crystal  symmetry  case  theory  work function [eV]
orthorhombic LaAgAs₂  Pbcm  (100) facet, top layer LaAs, then Ag  r²SCAN  3.65
cubic NiCoCr₄S₈  F4̄3m  (110) facet, top layer NiCoCr₂S₄, then 2 S  r²SCAN  5.53
monoclinic Co₂Al₉  P2₁/c  (001) facet, top layer Co, then 2 Al  r²SCAN  4.39
AuBe5-type ZrNi₅  -  (100) facet, top layer half a layer of Ni, then 2 Ni  r²SCAN  4.70
tetragonal Hf₂Pt₂InSb  I4̄2d  (001) facet, top layer half a layer of Pt, then Hf₂InSb  r²SCAN  3.97
tetragonal Ti₃Co₅B₂  P4/mbm  (310) facet, top layer half a layer of Co, then CoB, Ti, Ti, Ti₂Co₂B₂, Ti, Ti, CoB, 2 Co, 2 Co, 2 Co, CoB, Ti, Ti, Ti₂Co₂B₂, Ti, Ti, CoB, 2 Co and 2 Co  r²SCAN  4.26
La5Bi2O12  C2/m  (100) surface, ending in LaBi2O4 over 2 O  r²SCAN  4.42
hexagonal LaPdP  P6₃/mmc  (101̄0) facet, top layer PdP, then 2 La  r²SCAN  3.91
UPtAl  P-62m  (10-10) surface, ending in U over Pt  r²SCAN  2.99
rhombohedral RbYbS₂  R3̄m  (101̄1) facet, top layer half a layer of S, then half a layer of Yb, half a layer of S and Rb  r2SCAN+rVV10  5.20
monoclinic Fe₇Co  C2/m  (010) facet, top layer Fe₇Co, then Fe₇Co  r²SCAN  4.89
hexagonal PrNi₅  P6/mmm  (0001) facet, top layer 3 Ni, then PrNi₂  r²SCAN  4.65